{"formula": "Cd5STeSe3", "sg": "P1", "xc": "r2SCAN", "formation energy from the elements [eV/atom]": -0.73}
{"formula": "CoNiCuAl3", "sg": "P3m1", "xc": "PBEsol", "formation energy from the elements [eV/atom]": -0.50}
{"formula": "LiLaSn2O6", "sg": "R3", "xc": "PBEsol", "formation energy from the elements [eV/atom]": -2.18}
{"formula": "RaPbSO6", "sg": "P312", "xc": "r2SCAN", "formation energy from the elements [eV/atom]": -1.40}
{"formula": "CaP2", "sg": "P21/m", "xc": "LDA", "formation energy from the elements [eV/atom]": -0.82}
{"formula": "W3ZnCd2Al6", "sg": "Fmmm", "xc": "PET-OMat-S (machine-learned potential)", "formation energy from the elements [eV/atom]": 0.09}
{"formula": "Ba2LiO2Br", "sg": "R-3m", "xc": "r²SCAN+D4", "formation energy from the elements [eV/atom]": -2.55}
{"formula": "antiperovskite Co3InN", "xc": "HSE06", "remark": "doubtful", "formation energy from the elements [eV/atom]": 0.04}
{"formula": "Be2Cd3SSe4", "sg": "Imm2", "xc": "vdW-DF2", "formation energy from the elements [eV/atom]": -0.68}
{"formula": "Li2In2Se3Te", "sg": "C2", "xc": "PET-OMAD-S+D3(BJ) (machine-learned potential)", "formation energy from the elements [eV/atom]": -0.73}
{"formula": "CuSnP2", "sg": "I-42d", "xc": "SCAN", "remark": "doubtful: it includes the strain energy of another functional's geometry", "formation energy from the elements [eV/atom]": -0.01}
{"formula": "Ge3Sn3C2", "sg": "R3m", "xc": "BEEF-vdW", "formation energy from the elements [eV/atom]": 0.46}
{"formula": "FeNi4", "sg": "Immm", "xc": "r2SCAN", "formation energy from the elements [eV/atom]": -0.05}
{"formula": "Sr2Ir3Ge", "sg": "R-3m", "xc": "HSE06", "remark": "doubtful: it includes the strain energy of another functional's geometry", "formation energy from the elements [eV/atom]": -0.38}
{"formula": "CsBC", "sg": "P-6m2", "xc": "HSE06", "formation energy from the elements [eV/atom]": 0.85}
{"formula": "MoPt3Zn2", "sg": "P4/mmm", "xc": "PET-OMat-S (machine-learned potential)", "formation energy from the elements [eV/atom]": -0.47}